(110)-oriented B1 BaTe surface, thickness t = 14.7 Å / HSEsol / E_vac − E_VBM: 4.48 eV [experiment: BaTe (cubic, Fm-3m): ionisation energy 4.8 eV (298 K, photoelectric threshold)]
AlSc [R-3m, No. 166], Zn_Al, +4.5% biaxial strain in the (111) plane, 1/16 doping / DFT-r2SCAN / substitution energy: 0.05 eV
ScNaSTe [R3m, No. 160] / PET-OMAD-S (machine-learned potential) / enthalpy of formation: -1.46 eV atom⁻¹
Bi2SbAsSeTe5 [Pm, No. 6], two-dimensional structure, 2L / PBE+D4 (remark: doubtful) / E_vac − E_VBM: 4.92 eV
B2 NiAl [Pm-3m], Pb substituting for Al, 1 in 16 / DFT-PBEsol / substitution energy: 2.93 eV
SnBi2ZnO6 [R3, No. 146], As_Bi (site 2 of 2), substitution level 1/8 / optB88-vdW (remark: doubtful: it includes the strain energy of another functional's geometry) / substitution energy: 1.15 eV
GeBiSbTe4 [R3m, No. 160], two-dimensional structure, 1 ML / HSEsol (remark: doubtful) / E_vac − E_VBM: 5.45 eV
CdHgSSe [R3m], (11-20) surface, 8.4 Å film / PBE+D3 (remark: doubtful: it includes the strain energy of another functional's geometry) / surface formation energy: 0.40 J m-2
ZnCdMgS3 [Cmc2_1, No. 36] / PBE+D3 (remark: doubtful: it includes the strain energy of another functional's geometry) / enthalpy of formation: -1.03 eV atom⁻¹
monoclinic ZrO2 / SevenNet-l3i5 (machine-learned potential) / enthalpy of formation: -3.35 eV atom⁻¹ [experiment: formation enthalpy -259 kcal/mol (monoclinic, 298 K)]
Sn3Si8Ge [P31m, No. 157], neutral V_Si (next to 1 Ge and 3 Sn), 36-atom supercell, elemental reference states / LAK (remark: doubtful: it includes the strain energy of another functional's geometry) / formation enthalpy: 1.10 eV
NiPdSi [P31m, No. 157], neutral Ni_Pd, 27-atom supercell / DFT (LDA) / D(E) averaged from about 0.4 eV below to about 0.4 eV above EF: 0.239 states/eV per atom
In7Bi [P-6m2] / LAK (remark: doubtful: it includes the strain energy of another functional's geometry) / enthalpy of formation: 0.12 eV atom⁻¹
Ga3Te2Se [Cm, No. 8], two-dimensional structure, 1 ML / PBE+D3(BJ) / enthalpy of formation: -0.30 eV atom⁻¹
InAs, (10-10) film, about 8 Å thick, with P for the outermost As / DFT-PBE / theoretical Eg^dir: 0.982 eV
SnTiHf2S8 [P2/m, No. 10], two-dimensional structure, 1 ML / DFT-HSE06 / theoretical energy gap: 1.33 eV
(010)-oriented Zn5S3SeTe surface [Imm2, No. 44], thickness t = 5.9 Å / DFT-r2SCAN / mean nearest-neighbour (NN) spacing: 2.343 Å / distance between the top and bottom atomic planes of the slab: 4.686 Å / shortest interatomic distance: 2.280 Å
layered CoLiO2, Pb_Li, substitution level 1/7 / revTPSS / theoretical maximum bandgap in the neighbourhood of the Fermi energy: 0.935 eV / theoretical HOMO-LUMO energy gap ΔEHL: 0.000 eV
TiSi [Cmmm], (100) surface, 3.6 Å film / DFT-r2SCAN / work function Φ: 3.76 eV
(110)-oriented AlGaMn2 surface [Pmmm, No. 47], thickness t = 13.0 Å / DFT-r2SCAN (remark: doubtful) / density of states at the Fermi level: 0.446 states/eV per atom / spin polarisation near the Fermi level: -22.82 %
chalcopyrite GaAgSe2, Cd_Ag, 25% Cd-doped / DFT-PBE / theoretical HOMO-LUMO energy gap ΔEHL: 0.000 eV
K2ZrWO6 [P4/mmm], N substituting for O (next to 2 W), 16.7% N / r2SCAN+rVV10 (remark: doubtful) / D(E) averaged from about 0.4 eV below to about 0.4 eV above EF: 0.371 states/eV per atom
MoSTe, Sb_Te in a sheet, 8.33% Sb-doped / DFT-PBE (remark: doubtful) / work function Φ: 5.73 eV
Al3Co3Ti2 [P-4m2, No. 115] / DFT-PBE / lattice parameter a: 3.700 Å / c-axis lattice parameter: 7.795 Å
cubic NiP2 [Pa-3], (001) surface, 8.1 Å film / MACE-MPA-0 (machine-learned potential) / surface formation energy: 0.90 J m-2
W, (110)-cut slab, ~13 Å thick, outermost W replaced by Ru / DFT-PBEsol / mean nearest-neighbour (NN) spacing: 2.611 Å / geometric thickness (center to center of the outermost atoms): 10.74 Å / distance from a substituent to the closest unsubstituted atom of the slab: 2.552 Å
AlGa2As3 [Cm, No. 8], neutral Ga_As (next to 1 Al and 3 Ga), 30-atom supercell, elemental reference states / DFT-PBE (remark: doubtful: it includes the strain energy of another functional's geometry) / formation enthalpy: 2.15 eV
TiTaAl4 [Amm2], (010) surface, 5.8 Å film / DFT-PBE / D(E) averaged from about 0.2 eV below to about 0.2 eV above EF: 0.602 states/eV per atom
SnTiGe4O12 [C2, No. 5] / DFT-PBEsol / enthalpy of formation: -1.94 eV atom⁻¹
NiHf, (001)-cut slab, ~8 Å thick, outermost Hf replaced by Ti / optB88-vdW / D(E) averaged from about 0.2 eV below to about 0.2 eV above EF: 1.072 states/eV per atom
GaBaLi3Te4 [P-43m, No. 215], neutral V_Te, 36-atom supercell, elemental reference states / PBE+D3 (remark: doubtful: it includes the strain energy of another functional's geometry) / formation enthalpy: 0.63 eV
AlB2N2P [Cm, No. 8] / r2SCAN+rVV10 / enthalpy of formation: -0.61 eV atom⁻¹